First-principles data

| Crystal | System | Functional | Remark | Ru 3d5/2 BE shift from the substrate signal [eV] |
|---|---|---|---|---|
| clean (110) surface of RuAl | surface Ru atom (bonded to 6 Al and 4 Ru, and to P of the adsorbate; level with the adsorbate-free surface's top heavy atom; one of 2 alike) beside reacted PCl3 (split into P (on Al and Ru) and 3 × Cl (on Al and Ru)), surface concentration Γ = 1.00 nm⁻² | PBEsol ΔSCF on r²SCAN+rVV10 geometries | its lab check passed, but had no case like this; other products may be lower | 0.32 |